r²SCAN ΔSCF on r²SCAN+rVV10 geometries gives a surface Ti atom (bonded to 8 Si, and to C and Ru of the adsorbate; level with the adsorbate-free surface's top heavy atom; one of 2 alike) beside intact adsorbed RuCp2 on bare C54-TiSi2(001) (coverage 0.64 per nm²) (remark: its lab check passed, but had no case like this; the thin slab distorts; the surface is metastable, as it has a lower form; partly dissociated, with a bond stretched by over 18%; its calibration, in a metal, may not carry over; a bond of the surface opens) a binding energy of the Ti 2p3/2 photoemission line (zero at the Fermi level, calibrated using one measured line) of 453.99 eV.

PBEsol ΔSCF on r²SCAN+rVV10 geometries gives a surface Ti atom (bonded to 5 O, and to N of the adsorbate; 1.6 Å below the adsorbate-free surface's top heavy atom) beside intact adsorbed benzotriazole on hydroxylated anatase TiO₂(001) surface (4.7 terminal OH/nm²) (adsorption density 0.78 nm⁻²) (remark: its lab check passed, but had no case like this; the real surface's full reconstruction is left out; its calibration, in a metal, may not carry over; less sure for a transition metal in a compound) a Ti 2p3/2 BE (vs. E_vac of the adsorbate-free surface, one-point calibration to experiment) of 463.04 eV.

RPBE ΔSCF on r²SCAN+rVV10 geometries gives a surface Ti atom (bonded to 5 N, and to S of the adsorbate; level with the adsorbate-free surface's top heavy atom) beside intact adsorbed COS on TiN(100) (clean surface) (adsorption density 0.86 nm⁻²) (remark: its lab check passed, but had no case like this; its calibration, in a metal, may not carry over) a binding energy of the Ti 2p3/2 photoemission line (zero at the Fermi level, calibrated using one measured line) of 454.83 eV.

RPBE ΔSCF on r²SCAN+rVV10 geometries predicts that a surface Ti atom (bonded to H and 9 Ti; 0.1 Å below the adsorbate-free surface's top heavy atom; one of 2 alike) beside reacted SiMe3Cl (split into C3H7Si (on Ti), 2 × H (on Ti) and Cl (on Ti)) on clean (0001) surface of titanium (adsorption density 0.84 nm⁻²) (remark: its lab check passed, but had no case like this; other products may be lower) has a binding energy of the Ti 2p3/2 photoemission line (zero at the Fermi level, calibrated using one measured line) of 453.61 eV and a ΔBE(Ti 2p3/2) vs. the substrate peak of -0.13 eV.

HSE06 ΔSCF on r²SCAN+rVV10 geometries gives a Ti atom (in a molecule with no bond to the surface; bonded to 4 N) of intact adsorbed Ti(NMe2)4 on β-Si₃N₄(0001) slab terminated by 6.0 NH₂ and 6.0 NH per square nanometer of surface (adsorption density 0.67 nm⁻²) (remark: its lab check passed, but had no case like this; its calibration, in a metal, may not carry over; less sure for a transition metal in a compound) a Ti 2p3/2 BE (vs. E_vac of the adsorbate-free surface, one-point calibration to experiment) of 460.00 eV.

r²SCAN ΔSCF gives an added Ti atom (bonded to 4 O at 1.85 to 2.02 Å and 1 N at 2.05 Å; 2.1 Å into the amorphous SiO2 from the electrode's outer plane) at Ti on Si's site (2.1 Å into the amorphous SiO2 from the electrode's outer plane) in a stack of sandwich of non-crystalline SiO₂ between TiN(001) slabs (oxygen content raised by 1.7 atoms per nm²) (remark: atoms' shifts narrowly missed their lab check; one small model of the interface; a final state screened by an electron from the metal, up to 1 eV under the poorly screened one) a Ti 2p3/2 CEBE (zero at EF, scale calibrated to one measured line) of 456.01 eV and a Ti 2p core-level shift (CLS) referenced to the mean binding energy within the electrode in the absence of the defect of 0.92 eV.

HSE06 ΔSCF on r²SCAN+rVV10 geometries gives a Ti atom (bonded to 4 O, and to 2 O of the surface) of intact adsorbed Ti(OiPr)4 on hydroxylated (1̄11) surface of monoclinic HfO₂ with 2.3 terminal and 2.3 bridging OH groups per nm² (adsorption density 0.57 nm⁻²) (remark: its lab check passed, but had no case like this; its calibration, in a metal, may not carry over; less sure for a transition metal in a compound) a Ti 2p3/2 BE (vs. E_vac of the adsorbate-free surface, one-point calibration to experiment) of 462.80 eV.

HSE06 ΔSCF on r²SCAN+rVV10 geometries predicts that a Ti atom (in C6H18N3Ti; bonded to 3 N, and to O of the surface) of the adsorbed product of the step O-H* + Ti(NMe2)4 → O-Ti(NMe2)3* + HNMe2 on (111) facet of Y₂O₃ in the bixbyite structure, hydroxylated to 3.1 bridging OH per nm² (adsorption density 0.52 nm⁻²) (remark: its lab check passed, but had no case like this; its calibration, in a metal, may not carry over; the product may have lower forms; less sure, as electrons probably drifted into a level that the hole pulls down; less sure for a transition metal in a compound) has a Ti 2p3/2 BE (vs. E_vac of the adsorbate-free surface, one-point calibration to experiment) of 460.26 eV.

PBEsol ΔSCF on r²SCAN geometries predicts that a Ti atom (bonded to 5 N at 2.02 to 2.21 Å and 1 H at 2.10 Å; bonded to the added H; in the electrode's outer plane) at H on O's site (2.0 Å into the monoclinic HfO2(010) from the electrode's outer plane) in a stack of monoclinic HfO2(010) between TiN(001) electrodes with 3.7 more O per nm² (remark: atoms' shifts narrowly missed their lab check; one small model of the interface) has a Ti 2p3/2 CEBE (zero at EF, scale calibrated to one measured line) of 455.65 eV, a Ti 2p core-level shift (CLS) referenced to the mean binding energy within the electrode in the absence of the defect of 0.22 eV, a Ti 2p initial-state shift with respect to the average binding energy in the electrode interior of the defect-free stack of 0.21 eV and a ΔEB(Ti 2p), final-state component, with zero at the mean line inside the electrode of the defect-free stack of 0.01 eV.

LAK ΔSCF on r²SCAN geometries gives a Ti atom (bonded to 5 N at 1.99 to 2.16 Å and 1 F at 2.25 Å; bonded to the added F; in the electrode's outer plane against the amorphous HfO2) at F on O's site (2.1 Å into the amorphous HfO2 from the electrode's outer plane) in a stack of amorphous layers of HfO₂ and SiO₂ between TiN(001) contacts with 1.7 × 10¹⁴ cm⁻² of additional oxygen (remark: atoms' shifts narrowly missed their lab check; one small model of the interface; the stack has a lower, rebuilt form) a Ti 2p3/2 CEBE (zero at EF, scale calibrated to one measured line) of 455.09 eV and a Ti 2p core-level shift (CLS) referenced to the mean binding energy within the electrode in the absence of the defect of 0.09 eV.

RPBE ΔSCF on r²SCAN+rVV10 geometries predicts that a Ti atom (in ClTi; bonded to Cl, and to 4 W of the surface) of the adsorbed product of the step TiCl2* → TiCl* + Cl* (earlier: TiCl4 dissociates at its bond to Cl, then the fragment gives Cl to the face) on clean (110) surface of tungsten (adsorption density 0.88 nm⁻²) (remark: its lab check passed, but had no case like this; its calibration, in a metal, may not carry over; the product may have lower forms; less sure for a transition metal in a compound) has a binding energy of the Ti 2p3/2 photoemission line (zero at the Fermi level, calibrated using one measured line) of 453.87 eV.